DFT results

r2SCAN+rVV10 run on CaSn(H₂PO₂)₆ (R3̄) finished: isochoric specific heat at 298 K = 0.748 J/(g K)
HSE06 with spin–orbit coupling run on Zn₂GeSiAs₄ (I4̄2m), electrons in the conduction band finished: highest power factor over relaxation time (with a coefficient of at least 100 microvolt per K, 600 K) = 12 ×10¹⁰ W/(m K² s), highest power factor over relaxation time (with a coefficient of at least 100 microvolt per K, 900 K) = 25 ×10¹⁰ W/(m K² s)
r²SCAN run on CdZnO₂ (P4̄m2) finished: electronic permittivity = 6.34, ionic permittivity = 5.36, refractive index = 2.52, birefringence = 0.066, reflectance below the gap = 0.186, electronic polarisability = 8.47 Å³ per formula unit
HSE06 with spin–orbit coupling run on Cu3VSeS3 (R3m), electrons finished: Seebeck coefficient at 600 K (doping 1e+18 per cm³) = -774 μV/K, Seebeck coefficient at 600 K (doping 1e+19 per cm³) = -575 μV/K, Seebeck coefficient at 600 K (doping 1e+20 per cm³) = -378 μV/K, Seebeck coefficient at 600 K (doping 1e+21 per cm³) = -190 μV/K
r²SCAN run on tysonite LaF₃ (P3̄c1) finished: electronic permittivity = 2.76, ionic permittivity = 12.1, refractive index = 1.66, birefringence = 0.004, reflectance below the gap = 0.062, electronic polarisability = 4.83 Å³ per formula unit; vs expt.: refractive index = 1.592 (single crystal, at 1064 nm, 300 K)
r²SCAN run on ZrNiSn half-Heusler finished: strongest infrared line = 226 cm-1, strongest infrared line's intensity = 933 km/mol, total infrared intensity = 940 km/mol, highest polar longitudinal frequency = 256 cm-1
r2SCAN with spin–orbit coupling run on Sr₂InTaO₆ (I4/m), hole-type charge carriers finished: Seebeck coefficient at 600 K (doping 1e+18 per cm³) = 852 μV/K, Seebeck coefficient at 600 K (doping 1e+19 per cm³) = 654 μV/K, Seebeck coefficient at 600 K (doping 1e+20 per cm³) = 456 μV/K, Seebeck coefficient at 600 K (doping 1e+21 per cm³) = 260 μV/K
r2SCAN+rVV10 run on Ag2In2SeS3 (C2), at 300 K finished: median free path (heat carriers) = 3.3 nm, median speed (heat carriers) = 1.2 km/s, median lifetime (heat carriers) = 3.3 ps
HSE06 with spin–orbit coupling run on BaSr₃Bi₄O₁₂ (P1) finished: undoped Seebeck coefficient (600 K) = -320 μV/K, undoped Seebeck coefficient (900 K) = -217 μV/K
r2SCAN with spin–orbit coupling run on TlScS2 (P63/mmc) (remark: The undoped crystal's own electrons and holes change the coefficient by 10 μV/K or more up to 10¹⁸ per cm³ at 900 K, and the second set's often at heavier doping and lower temperature too. Those values hang on the gap, and on giving electrons and holes the same relaxation time. r2SCAN usually makes a gap too narrow. HSE06 gives these bands a gap of 1.27 eV) finished: undoped Seebeck coefficient (a, 600 K) = 64 μV/K, undoped Seebeck coefficient (a, 900 K) = 27 μV/K, undoped Seebeck coefficient (c, 600 K) = 824 μV/K, undoped Seebeck coefficient (c, 900 K) = 577 μV/K
r²SCAN run on Ho₃Ga₅O₁₂ (Ia3̄d) finished: vibrational free energy (50 K) = 67 meV/atom, vibrational free energy (100 K) = 66 meV/atom, vibrational free energy (200 K) = 57 meV/atom, vibrational free energy (298 K) = 41 meV/atom, vibrational free energy (600 K) = -43 meV/atom, vibrational free energy (1000 K) = -211 meV/atom
r2SCAN with spin–orbit coupling run on Sc₂Se₃ (R3̄), electrons in the conduction band (remark: The undoped crystal's own electrons and holes change the coefficient by 10 μV/K or more up to 10¹⁸ per cm³ at 900 K, and the second set's often at heavier doping and lower temperature too. Those values hang on the gap, and on giving electrons and holes the same relaxation time. r2SCAN usually makes a gap too narrow. HSE06 gives these bands a gap of 1.68 eV) finished: Seebeck coefficient at 300 K (doping 1e+18 per cm³) = -688 μV/K, Seebeck coefficient at 300 K (doping 1e+19 per cm³) = -489 μV/K, Seebeck coefficient at 300 K (doping 1e+20 per cm³) = -290 μV/K, Seebeck coefficient at 300 K (doping 1e+21 per cm³) = -91 μV/K
HSE06 with spin–orbit coupling run on BaZnOTe (P63mc), holes finished: highest power factor over relaxation time (300 K) = 3.8 ×10¹⁰ W/(m K² s), highest power factor over relaxation time (600 K) = 10 ×10¹⁰ W/(m K² s), highest power factor over relaxation time (900 K) = 17 ×10¹⁰ W/(m K² s)
r2SCAN and r2SCAN+rVV10 run on BiS₂ (P2₁) finished: highest polar longitudinal frequency = 488 cm-1
HSE06 with spin–orbit coupling run on ordered CdTe₀.₂₅Se₀.₇₅ (P4̄3m) finished: undoped carriers of each sign (900 K) = 1.2e+16 per cm³
r²SCAN run on BiRuTe (P21/c) (remark: without LO-TO splitting) finished: highest zone-center phonon = 244 cm⁻¹